DFT results

- C on O's site with added H near the interface of amorphous SiO2 on β-Ga2O3(-201), 3.2 Å into the β-Ga2O3 from interface 1: r²SCAN (remark: one site in one model; includes a wider rearrangement of the stack; an unsure charge correction; the passivant doesn't stay bonded at the defect; its depth differs with its charge; not checked against measurements) binding energy (positive if bound) relative to interstitial H 5.2 Å into the β-Ga2O3 (Fermi level at mid-gap of β-Ga2O3) 1.53 eV